Calculated properties

aluminum oxide hydroxide (#11)
functional: r²SCAN
net magnetic moment μ: 0.00 μB/atom

CoMn2N3 (Imm2)
functional: r²SCAN
net magnetic moment μ: 0.67 μB/atom

Sr3Mg4Zn2N6 (C2/m)
functional: r²SCAN
net magnetic moment μ: 0.00 μB/atom

Ba2Ca2Zn3As3F5 (#166)
functional: r²SCAN
net magnetic moment μ: 0.00 μB/atom

Zr4AlN2 (#63)
functional: r²SCAN
net magnetic moment μ: 0.00 μB/atom

HgZn2BeSe4 (#121)
functional: r2SCAN+rVV10
net magnetic moment μ: 0.00 μB/atom

PrSiS3 (#14)
functional: r2SCAN+rVV10
remark: 4f moments left out
net magnetic moment μ: 0.00 μB/atom

CdTe3 (#229)
functional: r2SCAN+rVV10
net magnetic moment μ: 0.00 μB/atom

ZrMo2O8 (P-3m1)
functional: r²SCAN
net magnetic moment μ: 0.00 μB/atom

Mg2ZnO3 (#164)
functional: r²SCAN
net magnetic moment μ: 0.00 μB/atom

MnAlF6 (#2)
functional: r2SCAN+U
remark: the magnetic order is undecided
net magnetic moment μ: 0.50 μB/atom

PdPt3In4 (R3)
functional: r2SCAN+rVV10
net magnetic moment μ: 0.00 μB/atom

PbTe2 (I4/mcm)
functional: r2SCAN+rVV10
net magnetic moment μ: 0.00 μB/atom

Se6O11F2 (#5)
functional: r2SCAN+D4
net magnetic moment μ: 0.00 μB/atom

La2MgBi (Fm-3m)
functional: r²SCAN
remark: the magnetic order is undecided
net magnetic moment μ: 0.00 μB/atom

CuBe4Si (F-43m)
functional: PBEsol
net magnetic moment μ: 0.00 μB/atom